LAK ΔSCF on r²SCAN geometries gives an O atom (neighbours In at 2.17 Å (which has 4 O), In at 2.18 Å (5 O), In at 2.19 Å (6 O), In at 2.33 Å (6 O); 3.61 Å from the defect) at an O vacancy holding two H (charge 0; as two H on metals; the missing O was bonded to 2 In and 1 Zn; nearest metals Zn at 1.9 Å, In at 2.2 Å, In at 2.4 Å, Zn at 3.2 Å and In at 3.4 Å) in amorphous oxide of In and Zn in the atomic ratio 5:1 (remark: not checked against measurements; a learned potential made the glass; the structure isn't a minimum in HSE06) an O 1s binding energy relative to the average for oxygen in the defect-free film of 0.13 eV.

rev-vdW-DF2 gives cyclo[C(CH₃)N(CH₃)SiN(CH₃)]* → SiN(C(CH₃)(NCH₃))(CH₃)* on Co(0001) (remark: not checked against measurements) a ΔE of reaction with adsorbates at infinite separation of 0.01 eV.

B3LYP-D4/C-PCM with no outer waters predicts that aqueous-phase [CdBr(H₂O)₅]+ (distorted octahedral, S = 0) has a r(O–H) for the most positive H of 0.971 angstrom, a zero-point energy (ZPE) of 314.4 kJ mol⁻¹ and a number of atoms directly bonded to the cadmium atom of 6.

r²SCAN ΔSCF on r²SCAN+rVV10 geometries predicts that a C atom (in C2H3O2; bonded to 3 H and C) of reacted acetic acid (split into C2H3O2 (on Sn) and H (on O)) on clean rutile SnO₂(110) surface (adsorbed at an areal density of 0.78/nm²) (remark: not checked against measurements; other products may be lower) has a C 1s core-level shift with respect to C bound to 3 H and another C in gaseous AcOH of -0.10 eV, a C 1s chemical shift in the initial-state approximation, referenced to carbon bonded to 3 H and one C in the free AcOH molecule of 1.10 eV and a core-hole screening contribution to the C 1s binding energy shift with respect to C bound to 3 H and another C in gaseous AcOH of -1.20 eV.

ωB97M-V/SMD//B3LYP-D4 gives transition state 2 along the aqueous OH⁻ + N(CH₃)₄⁺ pathway cleaving Si-N in Si(NHSiH₃)(NH₂)₂-NH₂, a cluster representing silicon nitride (3 further explicit waters, etchant at 1 mol/L, its parts already together, associative path; at this point: H transfer) a bond order (Wiberg) of the Si–N linkage to the departing fragment of 0.72, an intrinsic atomic orbital partial charge on the central silicon atom of 1.70 e and a leaving N atom charge (IAO) of -1.00 e.

rev-vdW-DF2 predicts that Pd_Ta in ε-TaN(101̄1) (N termination, site depth 3.3 Å) has a Pd height above the topmost atoms of the clean surface of -3.05 angstrom, an off-site displacement of Pd of 0.35 angstrom, a distance between Pd and the closest N atom of 2.13 angstrom, a distance between Pd and the closest Ta atom of 2.66 angstrom, a Bader net atomic charge Q(Pd) of -0.06 e and a largest atomic displacement in the host lattice of 0.16 angstrom.

rev-vdW-DF2//r²SCAN+rVV10 predicts that SiMe3(NMe2) adsorbed on amorphous Ta2O5 with 4.7 OH per nm² (coverage 0.79 per nm², intact) (remark: not checked against measurements; one small patch, and a learned potential made the glass; the surface is metastable, as it has a lower form; at best metastable, as a reacted form is lower in r2SCAN+rVV10) has an E_ad (negative values indicate attraction to the surface) of -1.08 eV.

transition-state theory on r²SCAN+rVV10 gives the reaction O-H* + InMe3 → O-InMe2* + CH4 (first ligand exchange) on Ge(100)-(2×1):OH,H with one OH and one H per dimer and the OH groups aligned along one side of the row (surface supercell of 1.28 nm²) (remark: this method missed its lab check on barriers) a base-10 logarithm of the rate constant (s⁻¹) at 400 °C, with the adsorbed state as the initial state of 7.9.

harmonic transition-state theory on rev-vdW-DF2 gives Ir(acac)(CO)₂(a) → Ir(CH₃C(O)CC(CH₃)O)(CO)₂(a) + H(a) over Ir(111) with 23.0 nm⁻² of preadsorbed B (1.61 nm² cell, acac: acetylacetonate) (remark: this method missed its lab check on clean surfaces' barriers; the layer has a lower arrangement that the search missed; the search may have missed a lower arrangement of the layer; may be too fast, as any rise to the separated fragments isn't counted) a log10 of the forward rate constant in s⁻¹ at 200 °C of -9.6, a log10 of the forward rate constant in s⁻¹ at 300 °C of -5.5, a log10 of the forward rate constant in s⁻¹ at 400 °C of -2.5 and a log10 of the probability of reaction per surface impingement from the gas at 300 °C of -3.0.

HSE06 on r²SCAN geometries predicts that the 91 O atoms in a-InGaZnO (In:Ga:Zn = 2:1:2) (defect-free, melt-quenched sample 5) (remark: such values missed their lab check; a learned potential made the glass) has a site-averaged absolute value of C_Q for ¹⁷O (all O sites) of 3.58 MHz, a mean absolute value of C_Q (e²qQ/h) for ¹⁷O at the 38 sites bound to 3 metal centres of 4.75 MHz and a mean absolute value of C_Q (e²qQ/h) for ¹⁷O at the 53 sites bound to 4 metal centres of 2.75 MHz.

binary-encounter-Bethe (BEB) theory on G0W0 levels//ωB97X-D3(BJ) gives gaseous Ga(NH2)3 (name: triamidogallium) (remark: not checked against measurements) an incident electron energy at maximum ionization cross section of 80 eV.

r²SCAN+rVV10 predicts that ZrO₂:(Sr,Ta) in the polar Pca2₁ phase, on 3.12% and 6.25% of cation sites respectively (no applied stress, one SQS realization with cell contents Zr₂₉Ta₂SrO₆₄) has a mean polar displacement of the anions from their fluorite sites of 0.289 angstrom.

ωB97M-V without VV10//ωB97X-D3(BJ) predicts that gaseous IrCp(CO)(thf) (name: carbonyl(cyclopentadienyl)(tetrahydrofuran)iridium) (remark: not checked against measurements) has a static electronic polarizability (α_xx + α_yy + α_zz)/3 of 23.0 Å³.

r²SCAN gives Zr diffusion in fcc Cu (bulk) (remark: this method missed its lab check) a substitutional Zr energy relative to the most stable Zr site there of 0.00 eV and a relative energy of the substitutional Zr–vacancy pair on Cu sites, referenced to the most stable Zr state there of 0.86 eV.

r²SCAN predicts that a Ga atom (bonded to 4 O; 3.59 Å from the defect) at an O vacancy (charge 0; the missing O was bonded to 2 Ga and 1 Zn; nearest metals Ga at 1.7 Å, Zn at 1.9 Å, Ga at 2.9 Å, Ga at 3.0 Å and Ga at 3.6 Å) in amorphous oxide of Ga and Zn in the atomic ratio 1:1 (remark: not checked against measurements; a learned potential made the glass; includes a lasting rearrangement of the glass; with the core hole its sign may differ) has a Ga 1s binding energy shift without final-state effects, relative to the Ga average in the defect-free film of -0.15 eV and a change in the atom's initial-state Ga 1s binding energy on introducing the defect of 0.03 eV.

r²SCAN on HSE06 geometries predicts that Hf on C's site in C in Fd-3m (charge +1, spin 1/2, about Cs symmetry, nucleus: C with 4 C at 1.49 to 1.58 Å and 1 Hf at 2.54 Å, 1.49 Å from the atom with the most spin, mean of 2 alike) (remark: in a test radical the isotropic part was over 25% off the all-electron value) has an isotropic ¹³C hyperfine coupling constant of -4.60 MHz and a dipolar ¹³C hyperfine coupling constant T (A∥ = a_iso + 2T) of 3.09 MHz.

transition-state theory on rev-vdW-DF2 with r²SCAN+rVV10's prefactor predicts that a Hf adatom on bare TiN(100) (remark: the same calculation in r2SCAN+rVV10 missed its lab check on barriers; the program warned about an electronic state) has a per-path rate constant for hopping in the lowest-barrier direction at 25 °C of 2e+09 s⁻¹, a per-path rate constant for hopping in the lowest-barrier direction at 100 °C of 6.9e+09 s⁻¹ and a per-path rate constant for hopping in the lowest-barrier direction at 250 °C of 2.9e+10 s⁻¹.

HISS gives Re replacing Ti in rutile (TiO₂) (total magnetic moment 3 μB for q = 0 and 4 μB for q = -1) (remark: the spin is unsure; depends on the cell's size) a mass-weighted atomic displacement between the relaxed 0 and -1 charge states of 1.35 amu^½ Å and a peak atomic displacement for the 0/-1 charge-state pair of 0.11 angstrom.

r²SCAN+rVV10//rev-vdW-DF2 gives the reaction Rh(CH2CHCHCH2)(Cp)* → Rh(CH2CHCHCH)(Cp)* + H* on Rh(111) precovered with 1.9 (Cp) per nm² (1.57 nm² cell) (remark: the same calculation in rev-vdW-DF2 missed its lab check on clean surfaces' barriers; the slab's lower magnetic state isn't used; it binds differently on the clean surface) a ΔΔE_TS (covered − clean, each vs. gas phase) of 1.20 eV.

r²SCAN ΔSCF on r²SCAN+rVV10 geometries gives a Cl atom (in Cl3Ti; bonded to Ti) of the adsorbed product of the step N-H* + TiCl4 → N-TiCl3* + HCl on NH₂/H-terminated AlN(101̄0) (one NH₂ on each top-layer Al, one H on each top-layer N) (adsorbed at an areal density of 1.08/nm²) (remark: its lab check passed, but had no case like this; the product may have lower forms) a Cl 2p3/2 binding energy (referenced to the vacuum level of the adsorbate-free surface, calibrated to one measured line) of 201.37 eV.

rev-vdW-DF2 predicts that the band of the Hf-O stretch of O bonded to C and Hf (mixed with the rock of CH3 bonded to C; skeletal bend at CH bonded to two C and O; 2 modes per cell) at the reacting site after the step O-H* + Hf(OiPr)4 → O-Hf(OiPr)3* + iPrOH on α-cristobalite SiO2(101) with 4.9 single silanols per nm² (1.6 nm² cell) (remark: the product may have lower forms) has a mean internuclear distance r of the bonds taking part in the stretch of 2.010 angstrom.

PBEsol ΔSCF on r²SCAN+rVV10 geometries gives a Br atom (bonded to Ti, and to 2 Ru of the surface; Br-Ti 2.86 Å, Br-surface Ru 2.61 to 2.62 Å) of intact adsorbed TiBr4 on Ru(0001)-p(2×2)-O (θ = 1/4, hcp sites) (adsorbed at an areal density of 0.99/nm²) (remark: not checked against measurements; partly dissociated, with a bond stretched by over 18%; at best metastable, as a reacted form is lower; a bond of the surface opens) a ΔBE(Br 3d5/2) vs. Br bonded to Ti in TiBr₄(g) (adsorbate-free surface work function Φ added) of -1.66 eV.

r²SCAN+rVV10 gives acetic acid adsorbed on Si(111), with one F on each top Si atom (coverage 0.87 per nm², intact) (remark: an idealized termination) a Q_Bader(adsorbate), net of 0.05 e and a change in vacuum level on adsorption of -0.86 eV.

r²SCAN on r²SCAN+rVV10 geometries predicts that a C atom (in C9H24HfN3; bonded to 3 H and N; one of 3 alike) of the adsorbed product of the step O-H* + Hf(NEtMe)4 → O-Hf(NEtMe)3* + HNEtMe on hydroxylated monoclinic ZrO2(-111), with 2.3 terminal OH, 2.3 bridging OH and 2.3 H2O per nm² (coverage 0.75 per nm²) (remark: the product may have lower forms) has a net Bader charge of the carbon atom in the ground state of 0.38 e, a QTAIM charge of C in the presence of the core hole, including the hole's charge of -0.77 e, a change in adsorbate Bader electron population from the ground state to the core-hole state (overestimates electron transfer) of 0.13 and an initial-state ΔBE(C 1s) range across like atoms (max − min) of 0.27 eV.